elementary step CHC(O)CHC* + * → CCHCO* + CH* on Mo(110) | optB88-vdW//rev-vdW-DF2 (remark: not checked against measurements) | energy of reaction with all species adsorbed separately -0.55 eV
surface step CH3C* + O* → CH2C* + OH* on the (0001) face of ruthenium | optB88-vdW//rev-vdW-DF2 (remark: not checked against measurements) | energy of reaction with all species adsorbed separately 0.68 eV
methylated amorphous SiO2 (a model of SiOCH), with 2.8 Si-CH3 and 1.4 OH per nm², reaction [C8H17O3P]H* + Ru(EtCp)2 → [C8H17O3P]Ru(EtCp)* + EtCpH (Ru(EtCp)2 = bis(ethylcyclopentadienyl)ruthenium) at a full inhibitor layer of octylphosphonic acid (bound by OctPO3H2 + OH* → PC8H18O3* + H2O; 0.7 per nm²), 1.45 nm² cell | r2SCAN+rVV10 (remark: not checked against measurements; one patch of a glass that a learned potential made; the slab may have a lower form) | ΔE_rxn (separated reactants → adsorbed products) 0.17 eV
amorphous Si3N4 with surface densities of 4.3 NH2 and 4.3 NH per nm², reaction [C2H3O2]* + Ru(dmbd)(CO)3 → [C2H3O2]Ru(dmbd)(CO)2* + CO (Ru(dmbd)(CO)3 = tricarbonyl(2,3-dimethylbutadiene)ruthenium) at a full inhibitor layer of acetic acid (bound by AcOH + NH2* → C2H3O2* + NH3; 4.3 per nm²), less one molecule per cell,, supercell area of 1.16 nm² | ωB97M-V//r2SCAN+rVV10 (remark: not checked against measurements; its edge-sharing tetrahedra may be unusually reactive; one patch of a glass that a learned potential made; the slab has a lower form) | ΔE_rxn (separated reactants → adsorbed products) 0.34 eV | overall energy change of reaction from isolated reactants to isolated products 0.61 eV